Task: estimate the optB88-vdW//rev-vdW-DF2 result for the reaction Ti(CH3NCH2)* → Ti* + CH3NCH2* on Si/Ti-terminated C54-TiSi2(131) (axes a < b < c) (remark: the same calculation in rev-vdW-DF2 missed its lab check; no saddle was found on the path).
Answer: peak energy of the proposed reaction pathway with respect to the adsorbed reactant 0.69 eV

Task: estimate the transition-state theory on ωB97M-V//r2SCAN+rVV10 result for the ligand transfer F* + AlH(CH3)2 → H* + AlF(CH3)2, which hands H to a top Al atom (originally bonded to 3 O and 3 F) on surface-fluorinated α-Al2O3(0001), 15.3 F nm⁻² (1.37 nm² surface cell) (remark: r2SCAN+rVV10 missed its lab check on barriers; a lower path may exist).
Answer: log10 of the rate per empty site in s⁻¹ for gas-phase reactant at 1 Torr crossing the barrier at 150 °C -15.6, log10 of the rate per empty site in s⁻¹ for gas-phase reactant at 1 Torr crossing the barrier at 250 °C -12.5, log10 of the rate per empty site in s⁻¹ for gas-phase reactant at 1 Torr crossing the barrier at 350 °C -10.3, log10 of the surface reaction rate constant in s⁻¹ at 150 °C, from the adsorbed state -8.0, log10 of the surface reaction rate constant in s⁻¹ at 250 °C, from the adsorbed state -4.1 and log10 of the surface reaction rate constant in s⁻¹ at 350 °C, from the adsorbed state -1.5

Q: What does r2SCAN give for S_O-Va_O in wurtzite BeO (in the lowest-energy configuration along its migration path) (remark: a rival form or path lies close; not checked against measurements)?
A: The lowest principal value of the force dipole tensor at defect charge q = +2, Fermi level at the top of the valence band (positive when it dilates the crystal) is 19.9 eV, the middle principal elastic dipole moment at charge +2, Fermi level at VBM (sign convention: positive expands the crystal) is 22.2 eV and the most positive principal value of the elastic dipole tensor for charge state +2, Fermi level pinned at the VBM (positive for an expansive defect) is 31.8 eV.

Q: What does DD-PBE0 on HSE06 geometries give for B_Ga-Ga_i in wurtzite GaN (P6_3mc) (charge 0, spin 1/2, about Cs symmetry, nucleus: N with 4 Ga at 1.91 to 1.98 Å, 2.66 Å from the atom with the most spin, mean of 2 alike)?
A: The ¹⁴N isotropic hyperfine coupling constant is 3.43 MHz, the dipolar hyperfine coupling T of ¹⁴N (A∥ = A_iso + 2T) is 0.58 MHz, the ¹⁴N nuclear quadrupole coupling constant is -0.96 MHz and the net unpaired spin inside the atomic Voronoi polyhedron is 0.010 electrons.

Task: estimate the r2SCAN+rVV10 result for the polar Pca2₁ phase of Hf0.5Zr0.5O2 with 3.12 cat.% Sc and H on 1.56% of anion sites (0 GPa, one Zr16Hf15ScO63H quasirandom supercell, spatially uniform +P to −P switching, tetragonal pathway).
Answer: mean anion shift relative to the cation sublattice 0.569 angstrom and average dynamical charge per anion along the switching path -1.93 e

Q: What does r2SCAN+rVV10 give for the reaction SiHMe3 → SiMe3* + H* (dissociative adsorption) on adsorbate-free Al(111) (1.10 nm² surface cell) (remark: not checked against measurements)?
A: The adsorption energy prior to reaction, negative for binding is -0.39 eV and the ΔE_rxn from the separated reactants to the product is 0.08 eV.

Q: What does r2SCAN+rVV10 with HSE06 band edges give for Bi on Al's site in AlSb (F-43m) (remark: spin-orbit coupling matters here, and is left out; a charge may not be stable)?
A: The (+2/+1) double donor level above the valence band is 0.21 eV and the (+2/+1) double donor level below the conduction band is 1.54 eV.

Task: estimate the HSE06 result for N_O-Ta_Hf in orthorhombic HfO2 (Pca2_1) (charge +1, spin 1/2, on the O site with 3 Hf at a mean 2.10 Å, about C1 symmetry, nucleus: Ta with 1 N at 2.00 Å and 6 O at 2.02 to 2.15 Å, part of the defect, 2.0 Å from the atom with the most spin) (remark: the electron may be partly the host's own).
Answer: net unpaired spin inside the atomic Voronoi polyhedron -0.011 electrons, Ns↑ − Ns↓ in the atom's PAW sphere -0.020 electrons, d-orbital spin population in the atom's PAW sphere -0.014 electrons and f-electron spin density integrated over the atomic PAW sphere 0.005 electrons

Task: estimate the r2SCAN+rVV10 result for the band of the Hf-O stretch of OH bonded to Hf (mixed with the bend of OH bonded to Hf; the 2nd highest in wavenumber of 3 such; one mode per cell) at the reacting site before the step Hf-O-H* + GaMe3 → Hf-O-GaMe2* + CH4 (earlier: HfCl4 binds at O-H and loses Cl as HCl, then H2O replaces the grafted group's Cl with OH, releasing HCl (three times)) on OH-terminated α-cristobalite SiO2(101) with 4.9 single Si-OH groups per nm² (cell area 1.6 nm²).
Answer: average bond length for the stretching mode 1.987 angstrom and bond-parallel Cartesian force constant k∥ between the two bonded atoms 17.2 eV/Å²

Task: estimate the r2SCAN on r2SCAN+rVV10 geometries result for a Cl atom (in Cl5W; bonded to W, and to Zr of the surface; one of 2 alike) of reacted WCl6 (split into Cl5W (on O and Zr) and Cl (on Zr)) on bare monoclinic ZrO2(-111) (coverage 0.75 per nm²) (remark: other products may be lower).
Answer: Q_Bader of Cl (ground state) -0.52 e and spread of the Cl 2p3/2 initial-state shifts across like atoms (highest minus lowest) 0.08 eV

Task: estimate the r2SCAN on HSE06 geometries result for Si_Y-Va_O in cubic Y2O3 (charge 0, spin 1/2, on the Y site with 6 O at a mean 2.28 Å, about C1 symmetry, nucleus: Si with 2 O at 1.68 to 1.69 Å, part of the defect and with the most spin) (remark: this charge is never the stable one).
Answer: net unpaired spin inside the atomic Voronoi polyhedron 0.412 electrons

Task: estimate the r2SCAN result for substitutional N on the Si site at the (111) intrinsic stacking fault in cubic Si (Fd-3m) (q = 0, including its carrier, as in heavily doped material) (remark: not checked against measurements).
Answer: segregation energy at the site closest to the fault plane (negative = bound) -0.059 eV